Computed values

Q: What does vdW-DF2 give for MgAl2SnO6 (space group P-3m1) (-2% biaxial strain in the (0001) plane)?
A: The volume is 12 Å³ per atom.

Q: What does PET-OMat-S (machine-learned potential) give for Al3GaP4 (space group P-43m) (-1.5% uniaxial strain along [001])?
A: The volume is 21 Å³ per atom.

Q: What does GGA-PBE give for BaTiSb2 (space group I4/mmm)?
A: The volume is 31 Å³ per atom.

Q: What does GFN1-xTB (tight binding) give for MoSSe (space group P-6m2) (P-6m2 order with 35% unlike pairs) (remark: doubtful: it relaxed to a cell whose proportions differ from the given one's by over 8%)?
A: The volume is 19 Å³ per atom.

Q: What does PBE+D3(BJ) give for ordered Sb2Se1.5Te1.5 (space group P-1) (remark: doubtful: it relaxed to a cell whose proportions differ from the given one's by over 8%)?
A: The volume is 29 Å³ per atom.

Q: What does GGA-PBE give for Nb4NiSi (space group P4/mcc)?
A: The volume is 16 Å³ per atom.

Task: estimate the rev-vdW-DF2 result for ScGe2SbTe5 (space group P3m1) (-0.8% uniaxial strain along [1-100]).
Answer: volume 29 Å³ per atom

Task: estimate the DFT-LDA result for Mn2BiAs (space group P-6m2).
Answer: volume 18 Å³ per atom